Computed values

At the HSE06 with r2SCAN's spin-orbit shift level, monolayer PtTeS stacked on monolayer MoSeS shows a calculated Eg(MoSeS) of 1.94 eV and a calculated Eg(PtTeS) of 1.23 eV. According to r2SCAN+rVV10, cubic MgTe2(110) on orthorhombic BaZnF4(010) has an ideal work of separation of 0.416 J/m^2, a shortest distance across the interface of 2.00 Å and an interface dipole Δ of 1.36 eV. At the r2SCAN+rVV10 level, rhombohedral AlF3(10-14) on tetragonal InGaAs2(112) [zincblende (110)] shows an ideal work of separation of 0.682 J/m^2, a shortest distance across the interface of 2.03 Å and an interface dipole Δ of 1.59 eV. According to r2SCAN+rVV10, spinel Mg2GeO4(110) on cubic Ge(110) has an ideal work of separation of 2.02 J/m^2, a shortest distance across the interface of 1.85 Å and an interface dipole Δ of 0.466 eV. According to r2SCAN with HSE06 band edges, the interface between Cu3Cd and a-SiO2 (remark: a learned potential made the glass; doubtful) has a φBp of 5.44 eV. According to r2SCAN+rVV10, tetragonal CoPt(100) on tetragonal HfO2(001), lattice match 2 (remark: this method failed a lab check: work of separation) has an ideal work of separation of 1.59 J/m^2. At the r2SCAN+rVV10 level, fcc Au(100) on PbFCl-type LaSF(001), lattice match 2 shows a shortest distance across the interface of 2.43 Å and an interface dipole Δ of 0.465 eV. According to HSE06 with r2SCAN's spin-orbit shift, monolayer WSeS stacked on monolayer ZrSe2 has a calculated Eg(ZrSe2) of 1.08 eV and a calculated Eg(WSeS) of 1.90 eV. At the HSE06 with r2SCAN's spin-orbit shift level, monolayer WSi2N4 stacked on monolayer PbBi2Te4 shows a calculated Eg(WSi2N4) of 2.73 eV. At the r2SCAN+rVV10 with HSE06 band edges level, the orthorhombic MgB7(011)/tetragonal Ba2ZnN2(110) heterojunction shows a barrier height for holes going from MgB7 to Ba2ZnN2 of 0.277 eV and a barrier height for electrons going from Ba2ZnN2 to MgB7 of 1.25 eV. According to r2SCAN+rVV10, hexagonal Ru(0001) on rhombohedral NaYS2(0001) has a shortest distance across the interface of 2.97 Å and an interface dipole Δ of 1.89 eV. At the r2SCAN+rVV10 with HSE06 band edges level, CsCl-type PrHg(100) on top of cubic BaF2(111), lattice match 3 (remark: this method failed a lab check: a barrier's change between two metals on one substrate; 4f levels left out) shows a φBn of 1.23 eV and a φBp of 7.61 eV. According to r2SCAN+rVV10 with HSE06 band edges, the orthorhombic Ag2GeO3(001)/trigonal SiO2(01-11) heterojunction, lattice match 2 has a barrier height for holes going from Ag2GeO3 to SiO2 of 2.76 eV and a barrier height for electrons going from SiO2 to Ag2GeO3 of -3.87 eV. According to r2SCAN+rVV10, fcc Pt(111) on tetragonal Mn2Au(110) has an ideal work of separation of 4.41 J/m^2, a shortest distance across the interface of 2.63 Å and a contact potential across the interface of 1.17 eV. According to HSE06 + spin-orbit coupling, the In0.125Ga0.875P/Al0.8125Ga0.1875As0.25P0.75 heterojunction on GaP(001) has a barrier height for electrons going from In0.125Ga0.875P to Al0.8125Ga0.1875As0.25P0.75 of -0.437 eV, a barrier height for holes going from In0.125Ga0.875P to Al0.8125Ga0.1875As0.25P0.75 of 0.313 eV, a calculated Eg(In0.125Ga0.875P) of 2.11 eV and a calculated Eg(Al0.8125Ga0.1875As0.25P0.75) of 1.98 eV. According to r2SCAN+rVV10 with HSE06 band edges, cubic SrPd2(111) on top of hexagonal MoSe2(0001) (remark: this method failed a lab check: a barrier's change between two metals on one substrate) has a φBn of 0.348 eV and a φBp of 1.05 eV. At the r2SCAN+rVV10 with HSE06 band edges level, hexagonal Re(10-11) on top of monoclinic Lu2SiO5(20-1) (remark: this method failed a lab check: a barrier's change between two metals on one substrate) shows a φBn of 2.48 eV and a φBp of 4.04 eV. According to r2SCAN+rVV10 with HSE06 band edges, Fm-3m Mg2Ge(111) on Pnma Sb2S3(100) has a barrier height for holes going from Mg2Ge to Sb2S3 of 1.61 eV and a barrier height for electrons going from Sb2S3 to Mg2Ge of 0.244 eV. At the r2SCAN+rVV10 level, Cu(001)/HfO2(210) (polar orthorhombic hafnia type) shows an interface spacing of 1.80 Å. At the r2SCAN+rVV10 with HSE06 band edges level, Pm-3m TmMg(110) on F-43m ZnTe(110) (remark: this method failed a lab check: a barrier's change between two metals on one substrate; 4f levels left out) shows a φBn of 0.847 eV and a φBp of 1.19 eV. At the r²SCAN level, the interface between Ni3Pt and a-HfSiO4 (remark: a learned potential made the glass) shows a vacuum work function of the electrode cleaved from the insulator of 4.61 eV and a work of adhesion Wad for rigid separation of 1.05 J/m^2. According to r2SCAN+rVV10, R-3m KSmS2(10-14) on P4/nmm CaHBr(001) has an ideal work of separation of 0.242 J/m^2, a shortest distance across the interface of 3.34 Å and an interface dipole Δ of 0.00446 eV. At the r2SCAN+rVV10 level, fcc Au(110) on tetragonal CuInSe2(110) (remark: this method failed a lab check: work of separation) shows an ideal work of separation of 1.23 J/m^2. According to r2SCAN+rVV10, hexagonal Re(0001) on rhombohedral GeSb2Te4(0001) has a shortest distance across the interface of 2.66 Å and an interface dipole Δ of 0.739 eV.